- amorphous In-Ga-Zn oxide (In:Ga:Zn = 1:3:6), Zn atom (bonded to 4 O; to 6 O without the defect; 3.92 Å from the defect) at an O vacancy (charge 0; the missing O was bonded to 1 Ga and 3 Zn; nearest metals Zn at 1.5 Å, Zn at 1.6 Å, Zn at 1.9 Å, Ga at 2.6 Å and Zn at 3.1 Å): DFT-r2SCAN (remark: not checked against measurements; a learned potential made the glass; includes a lasting rearrangement of the glass; with the core hole its sign may differ) initial-state Zn 1s binding-energy shift (relative to its element's mean in the defect-free film) 0.00 eV, initial-state Zn 1s binding-energy shift (relative to the same atom without the defect) 0.22 eV
- the gas-phase dissociation NHF⁺ → NF + H⁺: ωB97M-V//ωB97X-D3(BJ) (remark: not checked against measurements; a ground state's spin is unsure) dissociation energy at 0 K 4.99 eV
- phosphosilicate glass (P/Si molar ratio 0.125, simulated as Si$_{32}$P$_{4}$O$_{74}$), reaction P-O + HCl → P-Cl + H-O of one molecule with one P-O bond, at one 1.58 Å bond picked for a low product, with the attacked P bonded to 4 O, and the leaving O to 1 P and 1 Si at an angle of 143° to the bond, at the transition state: r2SCAN+rVV10 (remark: the glass is a bond-switching model) Bader charge of the attacked P 3.41 e, Bader charge of the leaving O -1.44 e, Bader charge of the molecule's Cl -0.58 e, Bader charge of the transferred H 0.63 e
- the gas-phase dissociation WF4(OH)⁺ → WF4⁺ + OH: ωB97M-V//ωB97X-D3(BJ) (remark: not checked against measurements) dissociation energy at 0 K 4.36 eV
- the reaction Al(C2H5)2* + TiF4* → Al(C2H5)2F* + TiF3* on Al-terminated γ-TiAl(110): harmonic transition-state theory on rev-vdW-DF2 (remark: this method missed its lab check on barriers; a reactant or product has no intact minimum) log10 of the backward rate constant in s⁻¹ (300 °C, per site at unit coverages) 12.2
- a free-standing (101) film of 8 cation layers cut from polar orthorhombic (Pca21) HfO2, polar axis c, with 3 H2O taken up on each face per 36 Å² cell: r2SCAN+rVV10 (remark: not checked against measurements; includes the effect of the field from its faces' net charge; it may have no barrier to the lower form; only metastable) excess stress per face along the cell's 5.01 Å edge (positive if tensile) -1.49 N/m, excess stress per face perpendicular to the cell's 5.01 Å edge (positive if tensile) -0.77 N/m, magnitude of the shear excess stress per face along the cell's 5.01 Å edge 0.41 N/m
- vacant O site with NH introduced, near the interface of amorphous Al$_{2}$O$_{3}$ on amorphous InGaZn$_{4}$O$_{7}$, a-Al$_{2}$O$_{3}$ side of interface 1, d = 0.1 Å: DFT-r2SCAN (remark: one site in one model; a nearby site is lower; a lower state of another sort isn't counted; a lower structure may be missing; the passivant doesn't stay bonded at the defect; not checked against measurements) passivation reaction energy (negative if exothermic) exchanging atoms with N2 molecules and H2 molecules (Fermi level at mid-gap of amorphous InGaZn4O7) 0.31 eV, passivation reaction energy (negative if exothermic) from NH3, releasing H2 (Fermi level at mid-gap of amorphous InGaZn4O7) 1.30 eV
- melt-quenched amorphous InGaZnO$_{4}$ (quench rate 3 K/ps), O atom (neighbours Ga at 1.88 Å (which has 4 O), Ga at 2.00 Å (3 O), Zn at 2.08 Å (4 O), Zn at 2.30 Å (4 O); 2.47 Å from the defect) at an O vacancy (charge 0; the missing O was bonded to 2 Ga and 2 Zn; nearest metals Ga at 1.5 Å, Zn at 1.8 Å, Zn at 1.9 Å, Ga at 2.4 Å and Zn at 3.5 Å): LAK with a full core hole on r2SCAN geometries (remark: such values missed their lab check; a learned potential made the glass) shift of the onset of the O K-edge absorption (relative to the same atom without the defect) -0.03 eV, shift of the centroid of the O K-edge absorption (relative to the same atom without the defect) -0.41 eV
- (2×2)-O/Ru(0001) (0.25 ML, hcp hollow), C atom (in C9H9O3Ru; bonded to 2 H and C, and to Ru of the surface) of the adsorbed product of the step Ru(dmbd)(CO)3 → C9H9O3Ru* + H* (Ru(dmbd)(CO)3 dissociates at a C-H bond of one of the diene's methyls; dmbd = 2,3-dimethylbutadiene), θ = 0.99 nm⁻²: PBEsol ΔSCF on r2SCAN+rVV10 geometries (remark: its lab check passed, but had no case like this; the product may have lower forms) core-level C 1s binding energy (from the Fermi level, calibrated to one measured line) 283.27 eV
- zinc-blende SiGe (F-43m), Ga at an interstitial site, ordered alloy, lowest-energy configuration along the migration path: DFT-PBEsol (remark: not checked against measurements) isotropic principal value of the elastic dipole (positive if it expands the crystal) (charge +1, Fermi level at the valence band top) 8.9 eV
- α-cristobalite SiO2(101) with 4.9 single silanols per nm², reaction O-AlEt2* + H → O-AlEt(CH2CH2)* + H2 (hydrogen abstraction by a radical; following O-H* + AlEt3 → O-AlEt2* + C2H6; the grafted Al is bonded to one O and one OH of the surface), 1.63 nm² cell: rev-vdW-DF2//r2SCAN+rVV10 (remark: not checked against measurements) activation barrier (from the adsorbed state) -0.01 eV, transition-state energy (relative to the separated reactants) -0.04 eV, reverse barrier (from the adsorbed products) 0.45 eV, overall barrier (largest rise from any state to a later one, desorption included) 0.05 eV
- SiClF$_{2}$(ads) → SiF$_{2}$(ads) + Cl(ads) on Si-terminated IrSi(011) (axes b < a < c): RPBE//rev-vdW-DF2 (remark: not checked against measurements) reaction energy (each species adsorbed separately) -0.58 eV